DFT results

Crystal	Symmetry	Case	Functional	Remark	Result
Ga2SeTe2	No. 9	substitutional P on the Se site (PSe), 1 in 6	DFT-r2SCAN	-	substitutional energy 1.7 eV
Ta2RuSi2(001) surface	No. 12	7.9 Å film	r²SCAN+rVV10	-	surface energy σ 3.0 J/m2
HfNbCS	No. 187	-	PET-OMat-S (machine-learned potential)	without LO-TO splitting	highest phonon wavenumber at q = 0 (without LO–TO splitting) 622 cm^-1
Nb2WTiC4(11-20) surface	No. 160	7.7 Å film	DFT-PBEsol	-	surface energy σ 3.4 J/m2
MoW3	No. 225	-	SG4	-	v_t (polycrystal) 2.974 km s⁻¹; Debye temperature from elastic constants 394.9 K
KCaBiI6(11-20) surface	No. 149	15.8 Å film	DFT-HSE06	-	VBM depth below vacuum 6.9 eV
CsRbCa2Bi2	No. 99	neutral vacancy on the Cs sublattice (VCs), 24-atom cell	SOGGA11-X	doubtful	calculated HOMO-LUMO gap 1.326 eV; total magnetization of the cell 1 μB
MgGa2	Fd-3m	-	DFT-PBEsol	-	density of states within about 0.4 eV of the Fermi energy 0.450 states/eV per atom
beta-Ti3Au	Pm-3n	W substituting for Au, 1 in 8	DFT-HSE06	-	substitutional energy 2.0 eV
lead diselenide (PbSe2)	No. 140	substitutional Be on the Pb site (BePb), 1 in 8	HSEsol	-	calculated largest spacing between adjacent energy levels near the Fermi level 0.336 eV; calculated HOMO-LUMO gap 0.336 eV
HfWTi3C5	No. 160	neutral Ti-on-W antisite (TiW), 40-atom cell	DFT-PBEsol	-	density of states within about 0.4 eV of the Fermi energy 0.237 states/eV per atom
InAl2NP2	No. 44	-	DFT-PBEsol	-	polycrystalline P-wave velocity 6.656 km s⁻¹; v_t (polycrystal) 3.622 km s⁻¹; Debye temperature from elastic constants 457.5 K